First-principles data

r²SCAN + harmonic transition-state theory gives interstitial O diffusion in TaN in P-62m (on the way O takes a site of N and pushes that atom out, in the fastest direction, within the (001) plane, under 1 bar each of H2O and H2, as if the solution stayed dilute and no compound formed) (remark: not checked against measurements; a lower path may have been missed) a log10 permeability in atoms/(m·s) at 100 °C of -45.6, a log10 permeability in atoms/(m·s) at 400 °C of -15.9 and a log10 permeability in atoms/(m·s) at 800 °C of -2.0.

r²SCAN + harmonic transition-state theory gives Ar migration by the interstitial mechanism in MoN in Pnma (at rest Ar takes a site of N and pushes that atom out, in the fastest direction, along [010], under 1 bar of Ar, as if the solution stayed dilute and no compound formed) (remark: not checked against measurements; the defect's cell may have distorted, which slightly raises its energy; the small cell strains the interstitial, raising its energy; the barrier along one axis is at rougher settings; one hop wasn't confirmed by a DFT saddle, so a barrier may be higher) a log10 permeability in atoms/(m·s) at 100 °C of -187.1, a log10 permeability in atoms/(m·s) at 400 °C of -97.3 and a log10 permeability in atoms/(m·s) at 800 °C of -55.6.